Computed values

Task: estimate the TASK on r2SCAN geometries result for F-43m 3C-SiC with 0.926% Al occupancy of the Si site (4.5×10²⁰ cm⁻³) (regularly spaced neutral dopants, constrained to the pristine r2SCAN cell, no SO coupling) (remark: the same calculation in HSE06 missed its lab check).
Answer: hole Drude effective mass 0.690 m_0 and unscreened plasma frequency 0.946 eV

Task: estimate the HSE06 on r2SCAN geometries result for Si (Fd-3m) with In on 1.56% of the Si sites (7.7×10²⁰ cm⁻³) (periodic array of neutral dopants, at the undoped r2SCAN lattice, no spin-orbit coupling) (remark: this method missed its lab check).
Answer: hole Drude effective mass 0.381 m_0 and unscreened plasma frequency 1.67 eV

Task: estimate the TASK on r2SCAN geometries result for SiGe:Al (F-43m, N_Al = 8.7×10²⁰ cm⁻³, 3.7% of Ge sites) (ordered alloy, neutral dopants in a periodic supercell, undoped r2SCAN lattice parameters, without SOC) (remark: the same calculation in HSE06 missed its lab check).
Answer: hole Drude effective mass 0.308 m_0 and unscreened plasma frequency 1.97 eV

Q: What does LAK on r2SCAN+rVV10 geometries give for 2H-MoSe2 (P63/mmc) with As on 6.25% of the Se sites (2.0×10²¹ cm⁻³) (bulk layered crystal, periodic array of neutral dopants, at the undoped r2SCAN+rVV10 lattice, no spin-orbit coupling) (remark: the same calculation in HSE06 missed its lab check; the sampled k-points may miss some valleys)?
A: The hole Drude effective mass is 1.12 m_0 and the unscreened plasma frequency is 1.57 eV.

Task: estimate the LAK on r2SCAN geometries result for SiGe (F-43m) with Ga on 3.12% of the Si sites (7.3×10²⁰ cm⁻³) (ordered alloy, periodic array of neutral dopants, at the undoped r2SCAN lattice, no spin-orbit coupling) (remark: the same calculation in HSE06 missed its lab check).
Answer: hole Drude effective mass 0.335 m_0 and unscreened plasma frequency 1.74 eV

Task: estimate the TASK on r2SCAN+rVV10 geometries result for Ta-doped 2H-MoSe₂ (P63/mmc) with 4.17% of Mo sites substituted (6.7×10²⁰ cm⁻³) (bulk layered structure, periodically repeated neutral impurities, r2SCAN+rVV10 lattice of the pure host, spin-orbit coupling not included) (remark: the same calculation in HSE06 missed its lab check; the sampled k-points may miss some valleys).
Answer: hole Drude effective mass 1.04 m_0 and unscreened plasma frequency 0.946 eV

Q: What does TASK on r2SCAN geometries give for SiGe:Al (F-43m, N_Al = 3.7×10²⁰ cm⁻³, 1.56% of Si sites) (ordered alloy, neutral dopants in a periodic supercell, undoped r2SCAN lattice parameters, without SOC) (remark: the same calculation in HSE06 missed its lab check)?
A: The hole Drude effective mass is 0.280 m_0 and the unscreened plasma frequency is 1.34 eV.

Task: estimate the TASK on r2SCAN geometries result for SiGe:B (F-43m, N_B = 3.7×10²⁰ cm⁻³, 1.56% of Ge sites) (ordered alloy, neutral dopants in a periodic supercell, undoped r2SCAN lattice parameters, without SOC) (remark: the same calculation in HSE06 missed its lab check).
Answer: hole Drude effective mass 0.275 m_0 and unscreened plasma frequency 1.36 eV

Task: estimate the r2SCAN meta-GGA result for 4H-SiC (P63mc) with B on 2.08% of the C sites (1.0×10²¹ cm⁻³) (periodic array of neutral dopants, site beside 4 Si (quasi-cubic), at the undoped r2SCAN lattice, site symmetry 3m, no spin-orbit coupling) (remark: the same calculation in HSE06 missed its lab check; another form is close in energy, and other methods may prefer it; the mass is rough, as the band is strongly mixed).
Answer: hole Drude effective mass 1.42 m_0 and unscreened plasma frequency 0.988 eV

Q: What does TASK on r2SCAN+rVV10 geometries give for P-doped 2H-WSe₂ (P63/mmc) with 1.56% of Se sites substituted (5.0×10²⁰ cm⁻³) (bulk layered structure, periodically repeated neutral impurities, r2SCAN+rVV10 lattice of the pure host, spin-orbit coupling not included) (remark: the same calculation in HSE06 missed its lab check; the sampled k-points may miss some valleys)?
A: The hole Drude effective mass is 0.915 m_0 and the unscreened plasma frequency is 0.871 eV.

Q: What does TASK on r2SCAN+rVV10 geometries give for Ta-doped 2H-WSe₂ (P63/mmc) with 2% of W sites substituted (3.2×10²⁰ cm⁻³) (bulk layered structure, periodically repeated neutral impurities, r2SCAN+rVV10 lattice of the pure host, spin-orbit coupling not included) (remark: the same calculation in HSE06 missed its lab check; the sampled k-points may miss some valleys)?
A: The hole Drude effective mass is 0.848 m_0 and the unscreened plasma frequency is 0.724 eV.

Q: What does r2SCAN on r2SCAN+rVV10 geometries give for 2H-WS2 (P63/mmc) with N on 2.08% of the S sites (7.7×10²⁰ cm⁻³) (bulk layered crystal, periodic array of neutral dopants, at the undoped r2SCAN+rVV10 lattice, no spin-orbit coupling) (remark: the same calculation in HSE06 missed its lab check; the mass is rough, as the band is strongly mixed)?
A: The hole Drude effective mass is 0.895 m_0 and the unscreened plasma frequency is 1.09 eV.

Task: estimate the r2SCAN meta-GGA result for diamond (Fd-3m) with B on 1.56% of the C sites (2.8×10²¹ cm⁻³) (periodic array of neutral dopants, at the undoped r2SCAN lattice, no spin-orbit coupling) (remark: the same calculation in HSE06 missed its lab check).
Answer: hole Drude effective mass 0.529 m_0 and unscreened plasma frequency 2.69 eV

Q: What does LAK on r2SCAN geometries give for B-doped 3C-SiC (F-43m) with 3.7% of the Si sites substituted (1.8×10²¹ cm⁻³) (regularly spaced neutral dopants, constrained to the pristine r2SCAN cell, no SO coupling) (remark: the same calculation in HSE06 missed its lab check)?
A: The hole Drude effective mass is 0.718 m_0 and the unscreened plasma frequency is 1.86 eV.

Task: estimate the r2SCAN meta-GGA result for Si (Fd-3m) with B on 3.12% of the Si sites (1.5×10²¹ cm⁻³) (periodic array of neutral dopants, at the undoped r2SCAN lattice, no spin-orbit coupling) (remark: the same calculation in HSE06 missed its lab check).
Answer: hole Drude effective mass 0.394 m_0 and unscreened plasma frequency 2.33 eV

Task: estimate the TASK on r2SCAN geometries result for SiGe (F-43m) with Al on 1.56% of the Ge sites (3.7×10²⁰ cm⁻³) (ordered alloy, periodic array of neutral dopants, at the undoped r2SCAN lattice, no spin-orbit coupling) (remark: the same calculation in HSE06 missed its lab check).
Answer: hole Drude effective mass 0.280 m_0 and unscreened plasma frequency 1.34 eV

Q: What does r2SCAN meta-GGA give for diamond-structure Si (Fd-3m) in which B replaces 0.463% of the atoms (N_B = 2.3×10²⁰ cm⁻³) (regularly spaced neutral dopants, constrained to the pristine r2SCAN cell, no SO coupling) (remark: the same calculation in HSE06 missed its lab check)?
A: The hole Drude effective mass is 0.334 m_0 and the unscreened plasma frequency is 0.973 eV.

Task: estimate the r2SCAN meta-GGA result for GaN (P63mc) with Zn on 2.78% of the Ga sites (1.2×10²¹ cm⁻³) (periodic array of neutral dopants, at the undoped r2SCAN lattice, no spin-orbit coupling) (remark: the same calculation in HSE06 missed its lab check; the mass is rough, as the band is strongly mixed).
Answer: hole Drude effective mass 1.54 m_0 and unscreened plasma frequency 1.05 eV

Task: estimate the TASK on r2SCAN+rVV10 geometries result for Nb-doped 2H-WSe₂ (P63/mmc) with 3.12% of W sites substituted (5.0×10²⁰ cm⁻³) (bulk layered structure, periodically repeated neutral impurities, r2SCAN+rVV10 lattice of the pure host, spin-orbit coupling not included) (remark: the same calculation in HSE06 missed its lab check; the sampled k-points may miss some valleys).
Answer: hole Drude effective mass 0.856 m_0 and unscreened plasma frequency 0.901 eV

Q: What does TASK on r2SCAN+rVV10 geometries give for hexagonal MoSe₂ (2H, P63/mmc) with 12.5% Ta occupancy of the Mo site (2.0×10²¹ Ta atoms/cm³) (bulk layered structure, periodically repeated neutral impurities, r2SCAN+rVV10 lattice of the pure host, spin-orbit coupling not included) (remark: the same calculation in HSE06 missed its lab check; the sampled k-points may miss some valleys)?
A: The hole Drude effective mass is 0.979 m_0 and the unscreened plasma frequency is 1.69 eV.

Task: estimate the LAK on r2SCAN+rVV10 geometries result for hexagonal MoTe₂ (2H, P63/mmc) with 12.5% Ta occupancy of the Mo site (1.6×10²¹ Ta atoms/cm³) (bulk layered structure, periodically repeated neutral impurities, r2SCAN+rVV10 lattice of the pure host, spin-orbit coupling not included) (remark: the same calculation in HSE06 missed its lab check; the band is ill-defined at some k-points; the sampled k-points may miss some valleys).
Answer: hole Drude effective mass 1.48 m_0 and unscreened plasma frequency 1.23 eV

Q: What does HSE06 on r2SCAN geometries give for Ga-doped Si₃Ge (P-4m2, 1.5×10²¹ cm⁻³, 12.5% of Ge sites substituted) (ordered alloy, neutral dopants in a periodic supercell, undoped r2SCAN lattice parameters, without SOC) (remark: this method missed its lab check)?
A: The hole Drude effective mass is 0.369 m_0 and the unscreened plasma frequency is 2.37 eV.

Q: What does LAK on r2SCAN geometries give for GaN (space group P6_3mc) doped with 6.1×10²⁰ cm⁻³ of Zn replacing 1.39% of the Ga atoms (regularly spaced neutral dopants, constrained to the pristine r2SCAN cell, no SO coupling) (remark: the same calculation in HSE06 missed its lab check; the mass is rough, as the band is strongly mixed)?
A: The hole Drude effective mass is 1.76 m_0 and the unscreened plasma frequency is 0.692 eV.

Task: estimate the LAK on r2SCAN geometries result for Si₃Ge (space group P-4m2) in which Ga replaces 3.12% of the Ge atoms (3.8×10²⁰ cm⁻³) (ordered alloy, neutral dopants in a periodic supercell, undoped r2SCAN lattice parameters, without SOC) (remark: the same calculation in HSE06 missed its lab check).
Answer: hole Drude effective mass 0.348 m_0 and unscreened plasma frequency 1.22 eV

Q: What does TASK on r2SCAN+rVV10 geometries give for Ta-doped 2H-WSe₂ (P63/mmc) with 3.12% of W sites substituted (5.0×10²⁰ cm⁻³) (bulk layered structure, periodically repeated neutral impurities, r2SCAN+rVV10 lattice of the pure host, spin-orbit coupling not included) (remark: the same calculation in HSE06 missed its lab check; the sampled k-points may miss some valleys)?
A: The hole Drude effective mass is 0.859 m_0 and the unscreened plasma frequency is 0.899 eV.

Task: estimate the r2SCAN meta-GGA result for diamond-structure Si (Fd-3m) in which In replaces 0.463% of the atoms (N_In = 2.3×10²⁰ cm⁻³) (regularly spaced neutral dopants, constrained to the pristine r2SCAN cell, no SO coupling) (remark: the same calculation in HSE06 missed its lab check).
Answer: hole Drude effective mass 0.369 m_0 and unscreened plasma frequency 0.926 eV

Q: What does LAK on r2SCAN+rVV10 geometries give for Nb-doped 2H-MoSe₂ (P63/mmc) with 3.12% of Mo sites substituted (5.0×10²⁰ cm⁻³) (bulk layered structure, periodically repeated neutral impurities, r2SCAN+rVV10 lattice of the pure host, spin-orbit coupling not included) (remark: the same calculation in HSE06 missed its lab check; the sampled k-points may miss some valleys)?
A: The hole Drude effective mass is 1.03 m_0 and the unscreened plasma frequency is 0.823 eV.

Task: estimate the LAK on r2SCAN+rVV10 geometries result for Nb-doped 2H-MoS₂ (P63/mmc) with 2% of Mo sites substituted (3.7×10²⁰ cm⁻³) (bulk layered structure, periodically repeated neutral impurities, r2SCAN+rVV10 lattice of the pure host, spin-orbit coupling not included) (remark: the same calculation in HSE06 missed its lab check).
Answer: hole Drude effective mass 0.795 m_0 and unscreened plasma frequency 0.800 eV

Q: What does LAK on r2SCAN geometries give for SiGe:Al (F-43m, N_Al = 7.3×10²⁰ cm⁻³, 3.12% of Ge sites) (ordered alloy, neutral dopants in a periodic supercell, undoped r2SCAN lattice parameters, without SOC) (remark: the same calculation in HSE06 missed its lab check)?
A: The hole Drude effective mass is 0.340 m_0 and the unscreened plasma frequency is 1.72 eV.

Task: estimate the LAK on r2SCAN geometries result for F-43m InP with [Si_P] = 1.2×10²¹ cm⁻³ (6.25% of P sites) (periodically arranged neutral impurities, cell dimensions from r2SCAN+rVV10 for the undoped crystal, no spin-orbit interaction) (remark: the same calculation in HSE06 missed its lab check; the mass is rough, as the band is strongly mixed).
Answer: hole Drude effective mass 0.561 m_0 and unscreened plasma frequency 1.74 eV

Q: What does TASK on r2SCAN geometries give for Si₃Ge (space group P-4m2) in which B replaces 6.25% of the Ge atoms (7.5×10²⁰ cm⁻³) (ordered alloy, neutral dopants in a periodic supercell, undoped r2SCAN lattice parameters, without SOC) (remark: the same calculation in HSE06 missed its lab check)?
A: The hole Drude effective mass is 0.317 m_0 and the unscreened plasma frequency is 1.81 eV.

Q: What does r2SCAN on r2SCAN+rVV10 geometries give for hexagonal MoTe₂ (2H, P63/mmc) with 12.5% Nb occupancy of the Mo site (1.6×10²¹ Nb atoms/cm³) (bulk layered structure, periodically repeated neutral impurities, r2SCAN+rVV10 lattice of the pure host, spin-orbit coupling not included) (remark: the same calculation in HSE06 missed its lab check; the band is ill-defined at some k-points; the sampled k-points may miss some valleys)?
A: The hole Drude effective mass is 1.57 m_0 and the unscreened plasma frequency is 1.19 eV.